{"compound": "magnesium mercury oxide (Mg4HgO5)", "space_group": "P6_3/mmc", "method": "r2SCAN+rVV10", "volume [Å³ per atom]": 11}
{"compound": "CoNi2Sn2", "space_group": "Pnma", "system": "double counting: fixed, bands: pbesol, kelvin: 600", "method": "PBEsol+DMFT at 600 K with a fixed double counting, paramagnetic", "gap in the paramagnetic DMFT spectral function [eV]": 0.0, "effective mass enhancement from dynamical mean-field theory": 1.48, "γ_DMFT per f.u. [mJ/(mol K²)]": 15.0, "largest PM-state long-lived site magnetic moment along one axis calculated with DMFT [Bohr magnetons]": 0.27, "max. local √⟨m_z²⟩ (DMFT) [Bohr magnetons]": 1.40}
{"compound": "V2OCl4", "space_group": "P-1", "method": "HSE06+D3", "remark": "the magnetic order is undecided", "magnetic moment per atom [μB/atom]": 0.6}
{"compound": "Rb4NaGeO3(NH)(NH2)", "space_group": "P-1", "method": "DFT (r2SCAN)", "shear modulus μ [GPa]": 13, "Young's modulus [GPa]": 33}